When the reaction Ge-S + HF → Ge-F + H-S of one molecule with one Ge-S bond in amorphous-phase GeS₂ (at one 2.14 Å bond picked for a low product, with the attacked Ge bonded to 3 S, and the leaving S to 2 Ge at an angle of 100° to the bond, in the product) is calculated with r2SCAN+rVV10 (remark: a learned potential made the glass; the molecule splits at another bond first; the attacked bond doesn't fully break), the separation between the Ge under attack and the departing S is 2.33 angstrom, the distance of the molecule's fluorine atom from the attacked germanium atom is 1.74 angstrom, the distance of the transferred hydrogen atom from the molecule's fluorine atom is 2.73 angstrom and the distance between the leaving S and the transferred H is 1.36 angstrom.